{"compound": "gaseous HfF", "system": "name: hafnium monofluoride", "method": "PBE0-D3(BJ)//ωB97X-D3(BJ)", "remark": "not checked against measurements", "vertical IP [eV]": 7.22, "adiabatic ionization potential [eV]": 7.12, "vertical electron affinity (VEA) [eV]": 0.23}
{"compound": "zinc-blende InP", "space_group": "No. 216", "system": "P interstitial, charge +2, spin 1/2, about C3v symmetry, nucleus: In with 4 P at 2.54 to 2.63 Å, 3.42 Å from the atom with the most spin, mean of 3 alike", "method": "PBEsol on HSE06 geometries", "remark": "this charge is never the stable one; the isotropic part lacks core polarization", "A_iso(¹¹⁵In) [MHz]": 117, "¹¹⁵In dipolar hyperfine coupling T (A∥ = A_iso + 2T) [MHz]": 7.35}